Computed values

Task: estimate the PBEsol at r2SCAN's lattice result for the Zr–Al complex (ZrSc–AlSc) in cubic Sc2O3 [Ia-3] (C1 geometry, q = -1).
Answer: ⟨d(Al–O)⟩ (defect Al, 3 neighbors, 80-site cell, 1 k-point) 1.937 Å